Simulation summary

When HgTe (F-43m) is measured, the thermal conductivity is 2 W/(m K) (298 K, undoped) and the thermal conductivity is 0.02 W/(cm K), or 2 W/(m K). When HgTe (sphalerite, F-43m) is measured, the thermal conductivity is 2 W/(m K) (300 K). Calculations on cinnabar-type mercury telluride with PET-OMat-S+D3(BJ) (machine-learned potential) (remark: doubtful) yield a lattice thermal conductivity at 300 K, averaged over x, y and z of 0.514 W m-1 K-1, a lattice thermal conductivity perpendicular to the c axis at 300 K of 0.485 W m-1 K-1, a phonon thermal conductivity along the c-axis at 300 K of 0.573 W m-1 K-1 and an isotropic average of the lattice thermal conductivity tensor at 300 K in the absence of isotopic disorder of 0.515 W m-1 K-1. With PET-MAD-S 1.6+D3(BJ) (machine-learned potential), we obtain for GeZr3O8 in #121 a lattice thermal conductivity at 300 K, averaged over x, y and z of 4.778 W m-1 K-1, a lattice thermal conductivity perpendicular to the c axis at 300 K of 5.402 W m-1 K-1, a phonon thermal conductivity along the c-axis at 300 K of 3.530 W m-1 K-1 and an isotropic average of the lattice thermal conductivity tensor at 300 K in the absence of isotopic disorder of 4.816 W m-1 K-1.